r²SCAN run on C occupying one O site near the interface between (001)-oriented bixbyite In2O3 and an amorphous Al2O3 overlayer, 6.2 Å away from interface 1, within the bixbyite In2O3 (remark: one site in one model; one charge is only metastable; the defect moves or rebonds away from this site; includes a wider rearrangement of the stack; an unsure charge correction; its depth differs with its charge; the same calculation in HSE06 missed its lab check) finished: transition level above valence band of bixbyite In2O3 (+6/+5) = 2.03 eV